Task: estimate the DFT-HSE06 result for CaSr$_2$BaS$_4$ (space group Cmmm, #65).
Answer: mixing enthalpy with respect to Cmmm Sr$_3$CaS$_4$ and Cmmm Ba$_3$CaS$_4$ -1.719 meV atom⁻¹